{"compound": "Mg₅Pd₃", "space_group": "I4/mcm", "system": "(101) face", "method": "r2SCAN+rVV10", "work function [eV]": 3.66}